{"formula": "O1-nickel(IV) oxide", "xc": "r2SCAN+rVV10", "ρ [g/cc]": 5.22, "atomisation energy per atom [eV/atom]": 4.46}
{"formula": "InSnBSe5", "sg": "P3, #143", "xc": "r2SCAN+rVV10", "ρ [g/cc]": 5.58, "decomposition energy ΔEd (compound minus competing phases) [meV atom⁻¹]": 39}
{"formula": "FeSi3", "sg": "C2/c, #15", "xc": "r²SCAN", "ρ [g/cc]": 4.08, "decomposition energy ΔEd (compound minus competing phases) [meV atom⁻¹]": 91, "atomisation energy per atom [eV/atom]": 4.79, "density of states at the Fermi energy [per eV per atom]": 0.26}
{"formula": "Rh2GeS5", "sg": "C2/c", "xc": "r2SCAN+rVV10", "ρ [g/cc]": 5.06, "decomposition energy ΔEd (compound minus competing phases) [meV atom⁻¹]": 54, "atomisation energy per atom [eV/atom]": 4.39}
{"formula": "Ti5Mn4", "sg": "C2/m, #12", "xc": "r²SCAN", "ρ [g/cc]": 5.86, "decomposition energy ΔEd (compound minus competing phases) [meV atom⁻¹]": 26, "atomisation energy per atom [eV/atom]": 4.12, "density of states at the Fermi energy [per eV per atom]": 0.78}
{"formula": "Mg5Si", "sg": "P21/m", "xc": "r²SCAN", "ρ [g/cc]": 1.86, "decomposition energy ΔEd (compound minus competing phases) [meV atom⁻¹]": 75, "atomisation energy per atom [eV/atom]": 2.23, "density of states at the Fermi energy [per eV per atom]": 0.28}
{"formula": "Ni3Mo5Cl24", "sg": "P-31m", "xc": "r2SCAN+U+rVV10", "ρ [g/cc]": 3.20, "decomposition energy ΔEd (compound minus competing phases) [meV atom⁻¹]": 53}
{"formula": "ScTiVN3", "sg": "P3m1, #156", "xc": "r²SCAN", "ρ [g/cc]": 5.20, "decomposition energy ΔEd (compound minus competing phases) [meV atom⁻¹]": 24, "atomisation energy per atom [eV/atom]": 6.43, "density of states at the Fermi energy [per eV per atom]": 0.10}